We ran r2SCAN+rVV10 on the reaction O-H* + Ti(NEt2)4 → O-Ti(NEt2)3* + HNEt2 (first ligand exchange) on anatase TiO₂(001) ALD starting surface with 4.7 terminal hydroxyls (OH) per nm² (periodic surface cell, 1.28 nm²) and found that its length of the new Ti-O bond in the product is 1.96 Å.